Computed values

MoIn2O6 in P4_2/mnm, no. 136, (0 0 1) surface, 14.4 Å thin film by r2SCAN → ionization energy 4.9 eV
LuF3 in P-3m1, no. 164, (11-20) surface, 3.9 Å thin film by HSE06@PBE → ionization energy 11.8 eV